When AcLaTl2Te4 (space group P2/m, #10) is calculated with DFT-r2SCAN, the elastic-constant Debye temperature T_D is 151.7 K.

When Rb4NaAgLi2Te4 (space group I-42m, #121) is calculated with DFT-r2SCAN, the elastic-constant Debye temperature T_D is 162.8 K.

When Hf2AgCu (space group P4mm, #99) is calculated with DFT-PBEsol, the elastic-constant Debye temperature T_D is 278.7 K.

When MgPb2S2Se (space group P3m1, #156) is calculated with DFT-PBEsol, the elastic-constant Debye temperature T_D is 247.2 K.

We ran DFT-PBEsol on LaYAl2 (space group P4/mmm) and found that its elastic-constant Debye temperature T_D is 308.6 K.

We ran DFT-PBEsol on K2VCl3F (space group Immm, #71) (remark: not the ground state) and found that its elastic-constant Debye temperature T_D is 278.4 K.

When BeAg2SiTe4 (space group I-4) is calculated with DFT-PBEsol, the elastic-constant Debye temperature T_D is 210.5 K.

When Cd2AlIn3O8 (space group R-3m, #166) is calculated with DFT-r2SCAN, the elastic-constant Debye temperature T_D is 407.4 K.

We ran PET-OMat-S+D3(BJ) (machine-learned potential) on BaPb2Br3I3 (space group P-6, #174) and found that its elastic-constant Debye temperature T_D is 151.9 K.

We ran DFT-PBEsol on Sr2CaAs2O8 (space group R-3m, #166) and found that its elastic-constant Debye temperature T_D is 409.8 K.

When Ca3LaGe2 (space group Pmc2_1, #26) is calculated with DFT-PBEsol, the elastic-constant Debye temperature T_D is 248.1 K.

When ScTiCo4Ga6 (space group Amm2) is calculated with DFT-r2SCAN, the elastic-constant Debye temperature T_D is 330.7 K.